When P on O's site in alpha-Al2O3 in R-3c (in its lowest form at each charge) is calculated with hybrid DFT (HSE06) (remark: the supercell may bias an open shell's anisotropy; not checked against measurements), the ε(+1/0) − E_VBM at ΔV/V = -1.5% (hydrostatic) is 3.695 eV, the ε(+1/0) − E_VBM at ΔV/V = +1.5% (hydrostatic) is 3.677 eV, the (+1/0) charge transition level above the VBM at -2% biaxial strain in the (001) plane is 3.592 eV, the (+1/0) charge transition level above the VBM at +2% biaxial strain in the (001) plane is 3.553 eV, the ε(+1/0) − E_VBM for the lowest-energy orientation under [100] uniaxial stress at -1% strain is 3.686 eV and the ε(+1/0) − E_VBM for the lowest-energy orientation under [100] uniaxial stress at +1% strain is 3.662 eV. When a N dopant on a P site paired with H in an interstitial position in 3C-gallium(III) phosphide (most stable geometry for each charge state) is calculated with hybrid DFT (HSE06) (remark: not checked against measurements), the ε(0/-1) − E_VBM at ΔV/V = -1.5% (hydrostatic) is 1.762 eV, the ε(0/-1) − E_VBM at ΔV/V = +1.5% (hydrostatic) is 1.971 eV, the defect level (0/-1) above E_v with -2% biaxial strain in the (001) plane, in the energetically preferred orientation is 1.624 eV, the defect level (0/-1) above E_v with +2% biaxial strain in the (001) plane, in the energetically preferred orientation is 1.897 eV, the ε(0/-1) − E_VBM for the lowest-energy orientation under [110] uniaxial stress at -1% strain is 1.805 eV and the ε(0/-1) − E_VBM for the lowest-energy orientation under [110] uniaxial stress at +1% strain is 1.916 eV. We ran hybrid DFT (HSE06) on F on O's site next to a vacancy of O in monoclinic HfO2 in P21/c (in its lowest form at each charge) (remark: the pair may not be bound; the supercell may bias an open shell's anisotropy; its two charges lie on unlike sites or axes; not checked against measurements) and found that its ε(+2/+1) − E_VBM at ΔV/V = -1.5% (hydrostatic) is 3.769 eV, its ε(+2/+1) − E_VBM at ΔV/V = +1.5% (hydrostatic) is 3.774 eV, its (+2/+1) charge transition level above the VBM at -2% biaxial strain in the (001) plane is 3.848 eV, its (+2/+1) charge transition level above the VBM at +2% biaxial strain in the (001) plane is 3.732 eV, its thermodynamic transition level ε(+2/+1) relative to the valence band maximum, uniaxial stress along [100] giving -1% strain is 3.806 eV and its thermodynamic transition level ε(+2/+1) relative to the valence band maximum, uniaxial stress along [100] giving +1% strain is 3.729 eV. When a vacancy of O next to a vacancy of O in β-Ga2O3 in C2/m (in its lowest form at each charge) is calculated with hybrid DFT (HSE06) (remark: its two charges lie on unlike sites or axes; not checked against measurements), the ε(+2/0) − E_VBM at ΔV/V = -1.5% (hydrostatic) is 2.914 eV, the ε(+2/0) − E_VBM at ΔV/V = +1.5% (hydrostatic) is 2.998 eV, the (+2/0) charge transition level above the VBM at -2% biaxial strain in the (001) plane is 2.872 eV, the (+2/0) charge transition level above the VBM at +2% biaxial strain in the (001) plane is 2.960 eV, the thermodynamic transition level ε(+2/0) relative to the valence band maximum, uniaxial stress along [100] giving -1% strain is 2.990 eV and the thermodynamic transition level ε(+2/0) relative to the valence band maximum, uniaxial stress along [100] giving +1% strain is 2.922 eV. When a F dopant on a C site in 4H-silicon carbide (most stable geometry for each charge state) is calculated with hybrid DFT (HSE06) (remark: not checked against measurements), the ε(+1/0) − E_VBM at ΔV/V = -1.5% (hydrostatic) is 2.923 eV, the ε(+1/0) − E_VBM at ΔV/V = +1.5% (hydrostatic) is 2.851 eV, the (+1/0) charge transition level above the VBM at +2% biaxial strain in the (001) plane is 2.845 eV, the ε(+1/0) − E_VBM for the lowest-energy orientation under [100] uniaxial stress at -1% strain is 2.809 eV and the ε(+1/0) − E_VBM for the lowest-energy orientation under [100] uniaxial stress at +1% strain is 2.862 eV. We ran hybrid DFT (HSE06) on a C dopant on an O site paired with H in an interstitial position in monoclinic ordered Hf₀.₅Zr₀.₅O₂ in No. 7 (ordered alloy, lowest-energy configuration for each charge state) (remark: its two charges lie on unlike sites or axes; not checked against measurements) and found that its ε(-1/-3) − E_VBM at ΔV/V = -1.5% (hydrostatic) is 4.881 eV, its ε(-1/-3) − E_VBM at ΔV/V = +1.5% (hydrostatic) is 4.795 eV, its (-1/-3) charge transition level above the VBM at -2% biaxial strain in the (001) plane is 4.839 eV, its (-1/-3) charge transition level above the VBM at +2% biaxial strain in the (001) plane is 4.788 eV, its thermodynamic transition level ε(-1/-3) relative to the valence band maximum, uniaxial stress along [100] giving -1% strain is 4.807 eV and its thermodynamic transition level ε(-1/-3) relative to the valence band maximum, uniaxial stress along [100] giving +1% strain is 4.862 eV. We ran hybrid DFT (HSE06) on Mn on Si's site in zinc-blende SiGe in F-43m (an ordered alloy, in its lowest form at each charge) (remark: not checked against measurements) and found that its ε(0/-1) − E_VBM at ΔV/V = -1.5% (hydrostatic) is 0.394 eV, its ε(0/-1) − E_VBM at ΔV/V = +1.5% (hydrostatic) is 0.385 eV, its defect level (0/-1) above E_v with -2% biaxial strain in the (001) plane, in the energetically preferred orientation is 0.397 eV, its defect level (0/-1) above E_v with +2% biaxial strain in the (001) plane, in the energetically preferred orientation is 0.155 eV and its ε(0/-1) − E_VBM for the lowest-energy orientation under [110] uniaxial stress at +1% strain is 0.372 eV. We ran hybrid DFT (HSE06) on Sn on Si's site next to a vacancy of Si in diamond cubic Si in Fd-3m (in its lowest form at each charge) (remark: the spin is unsure) and found that its ε(+1/0) − E_VBM at ΔV/V = -1.5% (hydrostatic) is 0.190 eV, its ε(+1/0) − E_VBM at ΔV/V = +1.5% (hydrostatic) is 0.206 eV, its defect level (+1/0) above E_v with -2% biaxial strain in the (001) plane, in the energetically preferred orientation is 0.149 eV, its defect level (+1/0) above E_v with +2% biaxial strain in the (001) plane, in the energetically preferred orientation is 0.078 eV, its ε(+1/0) − E_VBM for the lowest-energy orientation under [110] uniaxial stress at -1% strain is 0.120 eV and its ε(+1/0) − E_VBM for the lowest-energy orientation under [110] uniaxial stress at +1% strain is 0.180 eV. When Cu on Ge's site in rutile GeO2 in P42/mnm (in its lowest form at each charge) is calculated with hybrid DFT (HSE06) (remark: the supercell may bias an open shell's anisotropy; not checked against measurements), the ε(-1/-2) − E_VBM at ΔV/V = -1.5% (hydrostatic) is 2.665 eV, the ε(-1/-2) − E_VBM at ΔV/V = +1.5% (hydrostatic) is 2.380 eV, the (-1/-2) charge transition level above the VBM at +2% biaxial strain in the (001) plane is 2.201 eV, the thermodynamic transition level ε(-1/-2) relative to the valence band maximum, uniaxial stress along [100] giving -1% strain is 2.573 eV and the thermodynamic transition level ε(-1/-2) relative to the valence band maximum, uniaxial stress along [100] giving +1% strain is 2.482 eV. When a N dopant on an O site paired with a N dopant on an O site in monoclinic IGZO (InGaZnO₄) in No. 10 (cation-ordered supercell, global-minimum configuration found per charge state) is calculated with hybrid DFT (HSE06) (remark: the supercell may bias an open shell's anisotropy; its two charges lie on unlike sites or axes; not checked against measurements), the ε(+1/-1) − E_VBM at ΔV/V = -1.5% (hydrostatic) is 2.178 eV, the (+1/-1) charge transition level above the VBM at -2% biaxial strain in the (001) plane is 2.369 eV, the thermodynamic transition level ε(+1/-1) relative to the valence band maximum, uniaxial stress along [100] giving -1% strain is 2.177 eV and the thermodynamic transition level ε(+1/-1) relative to the valence band maximum, uniaxial stress along [100] giving +1% strain is 2.196 eV. We ran hybrid DFT (HSE06) on a substitutional N dopant in diamond-cubic germanium in No. 227 (most stable geometry for each charge state) and found that its ε(0/-1) − E_VBM at ΔV/V = -1.5% (hydrostatic) is 0.405 eV, its ε(0/-1) − E_VBM at ΔV/V = +1.5% (hydrostatic) is 0.361 eV, its defect level (0/-1) above E_v with -2% biaxial strain in the (001) plane, in the energetically preferred orientation is 0.302 eV, its defect level (0/-1) above E_v with +2% biaxial strain in the (001) plane, in the energetically preferred orientation is 0.154 eV, its ε(0/-1) − E_VBM for the lowest-energy orientation under [110] uniaxial stress at -1% strain is 0.262 eV and its ε(0/-1) − E_VBM for the lowest-energy orientation under [110] uniaxial stress at +1% strain is 0.264 eV. When N in an interstitial position in bixbyite indium(III) oxide (most stable geometry for each charge state) is calculated with hybrid DFT (HSE06) (remark: the supercell may bias an open shell's anisotropy; not checked against measurements), the ε(+2/+1) − E_VBM at ΔV/V = -1.5% (hydrostatic) is 2.077 eV, the ε(+2/+1) − E_VBM at ΔV/V = +1.5% (hydrostatic) is 2.142 eV, the defect level (+2/+1) above E_v with -2% biaxial strain in the (001) plane, in the energetically preferred orientation is 2.175 eV, the defect level (+2/+1) above E_v with +2% biaxial strain in the (001) plane, in the energetically preferred orientation is 2.272 eV, the ε(+2/+1) − E_VBM for the lowest-energy orientation under [110] uniaxial stress at -1% strain is 2.118 eV and the ε(+2/+1) − E_VBM for the lowest-energy orientation under [110] uniaxial stress at +1% strain is 2.106 eV.